According to MACE-MPA-0 (machine-learned potential), the (11-20) surface of V6Mo (space group R-3) (5.6 Å film) has a specific surface energy of 2.90 J/m^2. At the hybrid DFT (HSE06) level, Au replacing Ge (Au_Ge) in α-PbO2-type germania (1/16 substitution) shows a substitution energy E_sub of 7.46 eV. At the BEEF-vdW level, a neutral In vacancy in In2GaAlN4 (space group Amm2) (32-atom cell) shows a total magnetic moment per cell of 3.001 μB and a maximum local spin moment of 0.519 μB. According to hybrid DFT (HSE06), In3Ga2Sb5 (space group Cm) has a calculated widest band gap in the vicinity of the Fermi level of 0.361 eV and a calculated energy gap between occupied and unoccupied states of 0.361 eV. At the DFT (r2SCAN) level, Cu substituting for Zn in ZrCuSiAs-type LaZnAsO (space group P4/nmm) (1 in 8) shows an a of 4.072 Å, a c of 9.128 Å, a mean dopant-site bond length (CN = 8) of 2.672 Å and a relative change in mean atomic volume of -0.642 %. At the DFT-PBEsol level, rhombohedral Al2In4P3Sb2As (space group R3) shows a formation energy from the elements of -0.16 eV per atom. At the HISS level, Ba2Nb2O7 (space group Cmc21) shows a calculated widest band gap in the vicinity of the Fermi level of 5.181 eV and a calculated energy gap between occupied and unoccupied states of 5.181 eV. At the MACE-MPA-0+D3(BJ) (machine-learned potential) level, a neutral Zn vacancy defect (Vac_Zn) (site 3 of 3) in rhombohedral ZnO (zinc(II) oxide) (space group R3m) (in the oxygen-rich limit, using a cell of 24 atoms) shows an energy of formation of 2.02 eV. At the DFT (LDA) level, neutral antisite Mn on the Li sublattice (Mn_Li) (site 1 of 2) in monoclinic ZrMnLi2Se4 (space group P2/m) (32-atom supercell, referenced to the pure elements) (remark: not the ground state; doubtful: it includes the strain energy of another functional's geometry) shows an energy of formation of 2.88 eV. At the HISS level, Y replacing Hf (Y_Hf) (6-fold site) in orthorhombic Ni4Hf3Si4 (space group Immm) (1/9 substitution) shows a N(E) within ~0.4 eV of EF of 0.262 states/eV per atom. According to DFT (r2SCAN), hexagonal LaC8 (space group P6/mmm) has a N(E) within ~0.4 eV of EF of 0.186 states/eV per atom. According to DFT (r2SCAN), the (110) facet of orthorhombic Sn4Sr (space group Cmcm) (13.7-Å-thick slab) has a work function φ of 3.44 eV. At the sX-LDA level, a thin (100)-oriented layer of Zn2Cd3S5 (t_film ≈ 8 Å, surface ∥ parent {110}_cubic) shows a calculated energy gap of 2.68 eV. At the DFT (r2SCAN) level, Ag2Sn3SiAs6 (space group P1) shows a V/N of 26.3 Å3/atom. At the DFT (r2SCAN) level, Al replacing Co (Al_Co) (next to 11 Co and 1 Cr) in tetragonal Co8Cr (space group I4/mmm) (1/24 substitution) (remark: doubtful: the cells may be in different spin or electronic states, so their differences needn't come from the stated change) shows a N(E) within ~0.4 eV of EF of 0.852 states/eV per atom, an electron spin polarization in an energy window around EF of -53.51 %, a total magnetic moment per cell of 36.59 μB and a maximum local spin moment of 2.955 μB. According to hybrid DFT (HSE06), a neutral V vacancy (site 3 of 7) in V15Co (space group Cmmm) (32-atom cell, Co-rich) (remark: doubtful: it includes the strain energy of another functional's geometry) has an energy of formation of 2.10 eV.